strontium indium gallium oxide (Sr2In3GaO8) (R-3m, No. 166) by MACE-MPA-0 (machine-learned potential) => ΔEf -2.1 eV atom⁻¹
Ca3SbBrCl2 (P4/mmm, No. 123) by BLYP => ΔEf -2.0 eV atom⁻¹
Al4InN2As3 (I-4m2, No. 119) by WC (remark: doubtful: it includes the strain energy of another functional's geometry) => ΔEf -0.4 eV atom⁻¹
Y4AsC2Se (P2/m, No. 10) by HSE06 hybrid DFT => ΔEf -1.1 eV atom⁻¹
ordered InP0.5As0.5 (P3m1, No. 156) by r2SCAN meta-GGA => ΔEf -0.1 eV atom⁻¹
Pd-Ni-Sn compound PdNiSn (P4/nmm, No. 129) by vdW-DF2 => ΔEf -0.2 eV atom⁻¹
Fe-Pt-Ni-Pd compound FePt4Ni2Pd (Pm, No. 6) by AM05 (remark: doubtful: it includes the strain energy of another functional's geometry) => ΔEf -0.1 eV atom⁻¹
Cs2Ge2Se5 (P21/c, No. 14) by r2SCAN meta-GGA => ΔEf -0.9 eV atom⁻¹
platinum zinc gallium silicide (Pt2Zn4GaSi) (P-6m2, No. 187) by GGA-PBEsol => ΔEf -0.4 eV atom⁻¹
rubidium tantalum fluoride (RbTaF6) (R-3m, No. 166) by HSE06 hybrid DFT => ΔEf -3.4 eV atom⁻¹
MgHf2N (C2/m) by r2SCAN meta-GGA => ΔEf -1.0 eV atom⁻¹
FeRh2In3 (P4/mmm) by PET-OMat-S (machine-learned potential) (remark: not the ground state) => ΔEf -0.2 eV atom⁻¹
Ba-Ag-Sn compound BaAgSn6 (P4/mmm, No. 123) by HSE06 hybrid DFT (remark: doubtful: it includes the strain energy of another functional's geometry) => ΔEf -0.1 eV atom⁻¹
RuZn7 (Fm-3m) by HSE06 hybrid DFT (remark: doubtful: it includes the strain energy of another functional's geometry) => ΔEf -0.1 eV atom⁻¹
alpha-Li3N by RPA@r2SCAN => ΔEf -0.4 eV atom⁻¹ [experiment: formation enthalpy -164 kJ/mol]
Ag-Cu compound AgCu5 (R32, No. 155) by HSE06 hybrid DFT => ΔEf 0.1 eV atom⁻¹
Ni2AgIn4 (R-3m) by DFT-LDA => ΔEf 0.0 eV atom⁻¹
YbCuGe (P63/mmc) by GGA-PBEsol (remark: doubtful) => ΔEf -0.6 eV atom⁻¹
magnesium gold fluoride (MgAu2F8) (I422, No. 97) by HSE06 hybrid DFT => ΔEf -1.7 eV atom⁻¹
NbSnSrNaO6 (F-43m, No. 216) by BEEF-vdW => ΔEf -2.4 eV atom⁻¹
V-Co-Ni compound V2Co3Ni (C2, No. 5) by PET-OMat-S (machine-learned potential) => ΔEf -0.1 eV atom⁻¹
Nb-Co-Ni-Ti compound Nb4Co3Ni3Ti2 (Pm, No. 6) by r2SCAN meta-GGA => ΔEf -0.2 eV atom⁻¹
vanadium platinum silicide (VPt4Si5) (P3m1, No. 156) by MACE-MPA-0 (machine-learned potential) => ΔEf -0.5 eV atom⁻¹
scandium indium nitride (Sc5In2N7) (C2/m, No. 12), C2/m configuration, 38% heteroatomic pairs by GGA-PBEsol => ΔEf -1.4 eV atom⁻¹